Calculated properties

[LDA (VWN)] Co3PtN [Pm-3m]: mean density of states in a window of roughly ±0.2 eV centred on EF = 1.112 states/eV per atom, spin polarisation near the Fermi level = -61.71 %, maximum site-projected spin moment = 1.480 μB
[r²SCAN] ZrFeRhGa [F-43m], at 9 GPa: cell volume per atom = 13.9 Å³/atom
[GGA-PBEsol] HfPdNiCu [Pmmm] (remark: without LO-TO splitting): highest optical phonon frequency at Γ = 231 cm-1
[SOGGA11-X] CdHg2Te3 [Cmc21]: cell volume per atom = 36.2 Å³/atom
[GGA-PBEsol] Hg2SnPbAs4 [I-42m]: incompressibility = 53 GPa
[MACE-MPA-0 (machine-learned potential)] Ir3Ga2Al [P4/mmm]: GH = 67.16 GPa, Hill-averaged Young's modulus = 185.0 GPa, elastic stiffness coefficient c11 = 308.2 GPa, elastic stiffness coefficient c12 = 223.4 GPa, elastic stiffness coefficient c13 = 222.5 GPa, elastic stiffness coefficient c33 = 304.4 GPa
[PET-OMat-S (machine-learned potential)] TiSnTe [P4/nmm]: cell volume per atom = 22.9 Å³/atom
[LDA] ScGa2 [P6/mmm] (remark: without LO-TO splitting): highest optical phonon frequency at Γ = 256 cm-1
[rVV10] ScFClI [R3m]: elastic stiffness coefficient c33 = 36.94 GPa, elastic stiffness coefficient c44 = 7.78 GPa, Poisson's ratio νH in the Hill approximation = 0.331
[HSE] W2MnCr3 [Amm2]: ΔEf = 0.89 eV per atom
[r²SCAN] NbMnRu2 [P4/mmm]: mean density of states in a window of roughly ±0.2 eV centred on EF = 0.501 states/eV per atom, Fermi velocity averaged over the Fermi surface = 3.824 10⁵ m/s, spin polarisation near the Fermi level = 59.90 %, maximum site-projected spin moment = 3.792 μB
[GGA-PBEsol] Ba2ScAgO4 [P4/mmm]: hole effective mass (harmonic mean over directions) = 0.876 m_e, GH = 35.29 GPa, Hill-averaged Young's modulus = 93.89 GPa, elastic stiffness coefficient c11 = 172.5 GPa, elastic stiffness coefficient c12 = 52.14 GPa
[r²SCAN] Ga5P4Sb [Imm2]: lowest Γ-point phonon frequency excluding acoustic modes (imaginary reported as negative) = 62.53 cm-1
[GW (G0W0@HSE06)] GaAsSiS [P3m1]: theoretical bandgap = 1.98 eV
[GGA-PBEsol] Pb5Se4Te [C2/m], +0.75% uniaxial strain along [001]: lowest Γ-point phonon frequency excluding acoustic modes (imaginary reported as negative) = 37.13 cm-1
[r²SCAN] orthorhombic CsPbBr3, +1.6% uniaxial strain along [001], other dimensions held (remark: without LO-TO splitting): highest optical phonon frequency at Γ = 146 cm-1